Simulation summary

an O vacancy near the interface of amorphous La2O3 on amorphous SiO2, 0.5 Å into the amorphous La2O3 from interface 1 | r2SCAN (remark: one site in one model; a metastable level in HSE06; a nearby site is lower; a lower state of another sort isn't counted; includes a wider rearrangement of the stack; a lower structure may be missing; the same calculation in HSE06 missed its lab check) | thermodynamic charge-state transition energy (+2/+1) measured from the valence band top of amorphous La2O3: 2.74 eV